Computed values

## one Ti atom filling a single Sc vacancy 4.9 Å beneath the Al/Sc-terminated (111) facet of Al3Sc
rev-vdW-DF2 results
height of Ti above the clean surface's top atoms: -4.94 Å
displacement of Ti from the lattice site: 0.02 Å
distance from Ti to the nearest Al: 2.86 Å
Bader charge of Ti: 0.84 e
largest displacement of a host atom: 0.07 Å